Calculated properties

r2SCAN+rVV10 gives Ca+Ti co-substituted rocksalt Al0.67Sc0.33N (cation-site fractions: 2.08% Ca, 2.08% Ti) (stress-free, one quasi-random Al30Sc16TiCaN48 cell) a CN_eff(Al) of 5.8, a mean interatomic distance from Al to its bonded neighbors of 2.074 Å, a CN_eff(Sc) of 5.9, a mean interatomic distance from Sc to its bonded neighbors of 2.167 Å, a CN_eff(Ca) of 5.9 and a mean interatomic distance from Ca to its bonded neighbors of 2.241 Å. r2SCAN+rVV10 predicts that a C atom (in a molecule with no bond to the surface; bonded to 3 H and N; one of 4 alike) of intact adsorbed SiH2(NMe2)2 on α-cristobalite SiO2 (101) with silanol number αOH = 4.9 nm⁻² (single silanols) (coverage 0.61 per nm²) has a shortest C–H bond length of 1.09 Å, a max. C-H bond distance of 1.10 Å, a d_C-N of 1.46 Å and a vertical distance above the highest heavy atom of the adsorbate-free surface of 2.4 Å. PBEsol gives rocksalt MgO with 4 Mg replaced by Zn in a supercell of 16 formula units (one quasi-random cell, stress-free, space group Fmm2, pseudocubic axes a ≤ b ≤ c) (remark: not checked against measurements) an a-axis length of 4.225 Å, a b-axis lattice constant of 4.225 Å, a c-axis lattice constant of 4.225 Å and a V per formula unit of 18.85 Å³. r2SCAN molecular dynamics predicts that the recoil ejection of Zn from the surface of uncovered amorphous InGaZnO4 surface (kick along the outward normal to the Zn atom, which has 3 Zn-O bonds to the surface and lies 1.55 Å below the highest atom, 1.16 nm² cell at 0 K, one trajectory after a recoil of 11.84 eV) (remark: a learned potential made the glass) has an atomic-sphere magnetic moment of the Zn at t = 8.98 fs of 0.00 Bohr magnetons, an atomic-sphere magnetic moment of the Zn at t = 18.62 fs of 0.00 Bohr magnetons, an atomic-sphere magnetic moment of the Zn at t = 27.28 fs of 0.00 Bohr magnetons, an atomic-sphere magnetic moment of the Zn at t = 38.97 fs of 0.18 Bohr magnetons, an atomic-sphere magnetic moment of the Zn at t = 52.67 fs of 0.33 Bohr magnetons and an atomic-sphere magnetic moment of the Zn at t = 68.83 fs of 0.38 Bohr magnetons. HSE06 predicts that an As-for-Mg substitution (As_Mg) in ordered Mg0.75Cd0.25Te (#215) (an ordered alloy) has a distance between As and its nearest neighbor Te in the 0 charge state of 2.78 Å, a distance of the As atom from the lattice site, charge 0 of 0.64 Å, a distance between As and its nearest neighbor Te in the -1 charge state of 2.80 Å, a distance of the As atom from the lattice site, charge -1 of 1.10 Å, a distance between As and its nearest neighbor Te in the -2 charge state of 2.65 Å and a distance of the As atom from the lattice site, charge -2 of 2.08 Å. LAK on r2SCAN geometries predicts that the O atom (of those within 4 Å) whose 1s level changes most at an O vacancy holding two H (charge 0) in amorphous phase of In-Ga-Zn-O with 2:1:1 cation stoichiometry (remark: such values missed their lab check; a learned potential made the glass; some sites include a lasting rearrangement of the glass) has an absolute value of C_Q(¹⁷O), averaged over 8 sites of 2.52 MHz, a lowest absolute value of C_Q(¹⁷O) across 8 sites of 1.43 MHz, a maximum magnitude of the ¹⁷O quadrupolar coupling constant C_Q over 8 sites of 4.20 MHz and a site-to-site variation in the absolute ¹⁷O quadrupole coupling constant C_Q (1σ, 8 sites) of 0.92 MHz. r²SCAN predicts that a defect pair of a Si-for-Ga substitution and interstitial O (Si_Ga–O_i) in monoclinic gallia (charge +1, at a 4-fold site of Ga and a 3-fold site of O, Cs symmetry, atom: the defect's O, with 1 O and 1 Si as neighbours) has an Einstein frequency along the stiffest axis (all other atoms fixed) of 789 cm⁻¹, an Einstein wavenumber along the intermediate principal axis (all other atoms fixed) of 680 cm⁻¹ and a single-atom vibrational frequency in the softest direction with all other atoms frozen of 253 cm⁻¹. HSE06 on r2SCAN geometries predicts that an extra Al atom in amorphous Ge2As3Se5 (charge +3, Fermi level at mid-gap, mean over cells' lowest sites) (remark: not checked against measurements; a learned potential made the glass; the guest binds to a flaw of the glass in some cells) has an E_sol (ref. free Al atom) of -2.96 eV. transition-state theory on r2SCAN+rVV10 with PBEsol's prefactor gives Ir/Pd(111) (single adatom, B step, triangular microfacet) (remark: this method missed its lab check on barriers; the adatom is metastable, as it's lower once it enters or rearranges the surface; the slab's magnetism may be an artefact) a hop frequency per pathway along the bottom of the step at 25 °C of 29 s⁻¹, a hop frequency per pathway along the bottom of the step at 100 °C of 4400 s⁻¹, a hop frequency per pathway along the bottom of the step at 250 °C of 1.3e+06 s⁻¹ and a hop frequency per pathway along the bottom of the step at 400 °C of 3.2e+07 s⁻¹. HSE06 gives a Si dangling bond with N_3 back-bonding and an added F, near the Si3N4/Al0.25Ga0.75N interface on the polar faces (1.0 Å into the amorphous Si3N4 from interface 2, the N face, (000-1), of Al0.25Ga0.75N against Si3N4) (remark: one site in one model) a total spin moment in charge state +1 of 1 Bohr magnetons, a shortest bond length of the F atom, to Si, charge state +1 of 1.600 Å, an IAO charge of the F atom, charge state +1 of -0.53 e and a Hirshfeld spin moment of the N atom carrying the most spin, charge state +1 of 0.61 Bohr magnetons. r2SCAN ΔSCF gives a Ga atom (neighbours O at 1.82, 1.82 and 1.91 Å; H at 1.56 Å; nearest metal In at 3.01 Å; 1.56 Å from the defect) at an O vacancy holding one H (charge +1; as H on metal; the missing O was bonded to 2 In, 1 Ga and 1 Zn; nearest metals Ga at 1.7 Å, In at 2.2 Å, In at 2.3 Å, Zn at 2.7 Å and Ga at 3.2 Å) in amorphous phase of In-Ga-Zn-O with 3:1:1 cation stoichiometry (remark: not checked against measurements; a learned potential made the glass; includes a lasting rearrangement of the glass; without the cell's charged background, about 0.2 eV higher per unit of positive charge) a Ga 2p core-level binding energy shift relative to the Ga average in the defect-free film of 0.25 eV. HSE06 ΔSCF on r2SCAN+rVV10 geometries gives a Ru atom (bonded to 10 C) of intact adsorbed Ru(EtCp)2 on a-HfO2 with F coverage of 6.7 nm⁻² (coverage 0.84 per nm²) (remark: its lab check passed, but had no case like this; one small patch, and a learned potential made the glass; the surface is metastable, as it has a lower form; its calibration, in a metal, may not carry over; less sure for a transition metal in a compound) a Ru 3d5/2 BE (vs. E_vac of the adsorbate-free surface, one-point calibration to experiment) of 285.70 eV. HSE06//r2SCAN+rVV10 predicts that the removal of one surface atom as SiF3(g) on 4H-SiC(000-1) with one H on each top C atom, after adsorbing 3.1 HF per nm² (0.98 nm² cell) (remark: not checked against measurements; a rebuilt layer, which a real surface needn't reach; an upper bound; on the hexagonally stacked one of this polytype's two terraces) has an E_rem, lowest value among the sites found, any ligands sourced from the surface of 3.88 eV. rev-vdW-DF2 gives a single Ag atom adsorbed on clean RuO2(110) a d(ad–O), shortest, most stable site of 2.18 Å, a vertical adatom height in the most favourable adsorption site, referenced to the clean surface's outermost atom of 1.26 Å, a QTAIM (Bader) charge at the minimum-energy site of 0.41 e and a Hirshfeld spin moment (absolute value) of the adsorbed atom at its global-minimum adsorption site of 0.00 Bohr magnetons. HSE06 gives Sn on Ti's site in rhombohedral BaTiO3 (R3m) (with the pure elements as reservoirs) (remark: a hybrid suits this metal reservoir poorly; not checked against measurements) a formation energy with the Fermi level at midgap of 4.94 eV, a favored charge state for the Fermi level at the gap center of 0.00 e and a formation energy at the VBM for charge state 0 of 4.94 eV. HSE06 (relaxed in HSE06) gives vacant O site in amorphous In–W–Zn oxide (In:W:Zn = 3:1:2) (remark: a learned potential made the glass; not checked against measurements; the RPA puts such levels lower in energy; single trapped electrons weren't searched, and may be lower in hybrids; at some sites another trap is over 1 eV lower) a σ of the (+2/0) transition level over sites, same site for both charge states of 0.34 eV.